DFT results

- BaAg2SiSe3S (Cm), (11-1) surface: r²SCAN+rVV10 surface formation energy 0.56 J/m^2
- Sb2SeBr4 (P1, triclinic): r²SCAN+rVV10 net magnetic moment μ 0.00 μB per atom
- Zn2Mo2Ti5C6 (P-3m1, trigonal), (0001) face: the study of adsorption in HSE06+D4 (starting from r²SCAN's structures) H* adsorption energy ΔE_ads (hybrid DFT, HSE06+D4) -0.43 eV
- Ir8Ta5Ti3Li3Si8 (Pmm2, orthorhombic): an optimally tuned hybrid (PBE-based) tuned short-range exact-exchange admixture 9.1 %, spread Ω of the Wannier function used in the optimal tuning 2.57 Å²
- PbMg31Zn8O40 (I4/m): hybrid DFT (HSE06) calculated E_g 3.08 eV
- NiSr2F6 (P2_1/c, monoclinic), ion: F, by: vacancy, directions: 1: a search for hops corrected in HSE06 (with a learned potential, which alone relaxed some or all structures) V_F hopping barrier E_mig for the easiest percolating pathway at the HSE06 level 0.13 eV
- FeNi2Te (Cmcm): DFT (r2SCAN) formation energy -0.07 eV atom⁻¹
- SnPbSe2 (P4mm, tetragonal): vdW-DF3-opt2 net magnetic moment μ 0.00 μB per atom
- GaInAs2 (Pmn2_1, orthorhombic): r²SCAN+rVV10 D_calc 5.52 g cm⁻³, energy relative to competing phases 15 meV/atom, atomization energy per atom 3.34 eV atom⁻¹
- TaSnO3 (Fd-3m, cubic): DFT (r2SCAN) elastic shear modulus 73 GPa, elastic modulus (E) 188 GPa
- Pt6LaSrP2 (P4/nmm, tetragonal), (101) face: DFT (r2SCAN) (remark: on (101), C next to Pt, O to La and Pt) kinetic barrier to dissociation of surface-bound CO2 with the r2SCAN meta-GGA 1.05 eV, activation barrier E_a for dissociative adsorption of CO2(g) calculated with the r2SCAN functional 0.17 eV, dissociative chemisorption energy of CO2 with fragments on neighbouring sites at the r²SCAN level -0.30 eV, energy of the CO2 dissociation transition state with the r2SCAN functional 0.17 eV
- ZnSrSi (P-6m2, hexagonal): DFT (r2SCAN) volume 23.9 A^3/atom
- W35C37 (Amm2, orthorhombic): DFT (r2SCAN) net magnetic moment μ 0.00 μB per atom
- Sn4Rh (P3_121, trigonal), hydrogen interstitial defect: DFT (r2SCAN) binding energy for single-H insertion -0.61 eV, lattice volume expansion due to a single hydrogen interstitial 7.2 Å³, Δμ_tot of the cell upon incorporation of a single H atom 0.00 μB
- MoTaHfO6 (P2_1/c, monoclinic): r²SCAN+U+rVV10 incompressibility 207 GPa
- KLiCe2O5 (I4/mcm), (001) surface: DFT (r2SCAN) (remark: may be polar) surface formation energy 1.79 J/m^2
- Al2InCl7 (C2, monoclinic): DFT (r2SCAN) net magnetic moment μ 0.00 μB per atom
- Au3KCs4Cl2 (P4mm, tetragonal): hybrid DFT (HSE06) calculated E_g^dir 1.84 eV, calculated band gap with SOC 0.90 eV
- YSi2 (yttrium disilicide) (Cmcm, orthorhombic): DFT (r2SCAN) formation energy -0.51 eV atom⁻¹
- K2Li4SrGe24P24 (P4/m): hybrid DFT (HSE06) calculated E_g 1.90 eV
- BaBeSiO2F4 (P21): DFT (r2SCAN) calculated E_g 6.36 eV
- Ti9Na2N12 (C2/m, monoclinic): DFT (r2SCAN) incompressibility 153 GPa
- LiGeBO4 (I-4, tetragonal): hybrid DFT (HSE06) calculated E_g^dir 7.06 eV, calculated band gap with SOC 6.78 eV
- Pt4Ti3Sb4 (I-42m, tetragonal): hybrid DFT (HSE06) calculated E_g^dir 1.72 eV, calculated band gap with SOC 1.37 eV
- ThMo2O8 (I4/m): hybrid DFT (HSE06) calculated E_g 5.00 eV
- Sr4O3(O2) (P4/mmm): hybrid DFT (HSE06) calculated E_g 3.96 eV
- ThPtIn (P-62m): DFT (r2SCAN) elastic shear modulus 49 GPa, elastic modulus (E) 129 GPa
- Re2Mo3W3Zr4 (P-6m2, hexagonal): DFT (r2SCAN) formation energy -0.21 eV atom⁻¹
- Sn2Ru8Fe2Ti5Si3 (C2/m, monoclinic): r²SCAN+rVV10, Reuss's bound at 300 K Reuss bulk modulus K_R at 300 K (r2SCAN) 240.1 GPa
- NaGeB3 (R-3m), interstitial H: the study of a defect (r²SCAN+rVV10, against HSE06's band edges) ΔE_f of the defect at midgap under optimal growth conditions for its formation 2.44 eV
- Zr16N17 (P-1, triclinic), (104) face: DFT (r2SCAN) (remark: on (104), O next to Zr, H to N) dissociative chemisorption energy of H2O with fragments on neighbouring sites at the r²SCAN level -1.67 eV
- Y2CF2 (P-3m1, trigonal), (0001) face: DFT (r2SCAN) ionization potential (IP) 4.06 eV